Calculated properties

revTPSS run on tetragonal Sc4BSb2 (space group I4/mmm) finished: density of states within about 0.2 eV of the Fermi level = 0.691 states/eV per atom
sX-LDA run on Ag4In4Se5S3 (space group P1), +1% biaxial strain in the (001) plane finished: calculated band gap = 1.15 eV
HSE06 run on B20 CrGe, tetrahedral magnetic structure (remark: doubtful: it includes the strain energy of another functional's geometry) finished: energy relative to the parallel start = -32.96 meV per Cr atom
r2SCAN run on orthorhombic Cd2Mg2CsAs3 (space group Pmmm) finished: energy of formation = -0.61 eV per atom
PBEsol run on monoclinic LuC2 (space group C2/m) finished: mean distance from the Lu site to its 9 nearest neighbours = 2.533 Å
TPSS run on tetragonal Al4PtSc2Ge2 (space group I4/mmm) finished: calculated band gap = 0.00 eV
SG4 run on tetragonal Sn2ZnMgSb4 (space group I-4) finished: volume = 32.5 Å³ per atom
PBEsol+DMFT run on hexagonal Fe5Sc (space group P6/mmm), shear strain of +3% between the [1-100] and [11-20] directions finished: largest lasting moment of a d shell in the paramagnet = 1.584 μB, largest instantaneous moment of a d shell = 2.260 μB, mass enhancement of the quasiparticles = 3.612
PBEsol run on HfZrTaS6 (space group R3) (remark: doubtful: it includes the strain energy of another functional's geometry) finished: energy of formation = -1.41 eV per atom
PBEsol run on Ge2Bi2Te5 (space group P1), P1 order with 44% unlike pairs finished: energy relative to the Cm order = -7.590 meV/atom
PET-OMat-S+D3(BJ) (machine-learned potential) run on monoclinic Mg4S2I3Br (space group Cm) finished: energy of formation = -1.48 eV per atom
r²SCANh run on monoclinic HfPbK2Se4 (space group P2/m) finished: calculated smallest direct gap = 1.401 eV
r²SCAN+rVV10 run on IrTe6Br3 (space group R-3c) finished: mean electron mass = 0.35 electron masses
r²SCANh run on triclinic CrCuCl3Br (space group P1) (remark: not the ground state) finished: net moment = 0.00 μB per atom
TASK run on tetragonal MgBaTe2 (space group P4/mmm) finished: calculated smallest direct gap = 1.990 eV
r2SCAN run on Ba2In5Al3 (space group P-4m2), at 1 GPa finished: calculated band gap = 0.00 eV